Simulation summary

Task: estimate the r²SCAN+rVV10 result for a freestanding Hf0.5Zr0.5O2 membrane with (011) faces and 8 cation layers, derived from the monoclinic P21/c polymorph (Hf and Zr in alternate planes, at -3% biaxial strain, bare) (remark: not checked against measurements).
Answer: average nearest-neighbour bond length in cation plane 7 starting from the higher-vacuum-level face 2.105 Å and average nearest-neighbour bond length in cation plane 8 starting from the higher-vacuum-level face 2.055 Å

Task: estimate the r²SCAN+rVV10 result for a freestanding ZrO2 membrane with (111) faces and 10 cation layers, derived from the polar oIII polymorph (Pca2_1) (polar axis c, with 1 × (F⁻ added on the positive face and O replaced by F on the negative face) per 46 Å² cell) (remark: not checked against measurements).
Answer: mean bond length in cation plane 7 from the P+ surface 2.148 Å, mean bond length in cation plane 8 from the P+ surface 2.147 Å, mean bond length in cation plane 9 from the P+ surface 2.146 Å and mean bond length in cation plane 10 from the P+ surface 2.120 Å

Task: estimate the r²SCAN+rVV10 result for a free-standing (011) film of 8 cation layers cut from polar orthorhombic (Pca21) HfO2 (polar axis c, at -1.5% biaxial strain, with 1 × (OH⁻ added on the positive face and H⁺ added on the negative face) per 36 Å² cell) (remark: not checked against measurements).
Answer: mean bond length in cation plane 7 from the P+ surface 2.127 Å and mean bond length in cation plane 8 from the P+ surface 2.074 Å